HfSn₂GeN₄ (space group Cm, no. 8) by HSE -> computed E_g 1.8 eV